Computed values

| Crystal | Space group | Case | Functional | Remark | Result | measured |
|---|---|---|---|---|---|---|
| BiSbSeTe2 | - | sheet, +3.2% uniaxial strain in its plane, at right angles to a shortest lattice vector | PBE | - | mean electron effective mass 0.09 m_e | - |
| Ni₂Cu₃ | No. 123 | - | PBE | doubtful | formation energy 0.03 eV/atom | - |
| Al₂In₄P₅Sb | No. 6 | - | PBEsol | doubtful: the gap is so narrow that the bands may be inverted | hole mass (harmonic mean over directions) 0.168 m_e | - |
| InSc₂YN₄ | No. 119 | - | LDA | doubtful: it includes the strain energy of another functional's geometry | formation energy -1.62 eV/atom | - |
| InNdLi₂ | No. 225 | - | PET-OMat-S (machine-learned potential) | not the ground state | formation energy -0.33 eV/atom | - |
| Sr2HfTiO6 | Fm-3m | +2% biaxial strain in the (001) plane | PBEsol | - | volume 13.2 Å³/atom | - |
| WHfO₅ | No. 31 | (010)-plane biaxial strain: -2% | PET-OMat-S (machine-learned potential) | - | volume 14.2 Å³/atom | - |
| barium sulfide | No. 221 | - | PBEsol | - | formation energy -1.97 eV/atom | BaS (Fm-3m): formation enthalpy = -110 kcal/mol (298 K) |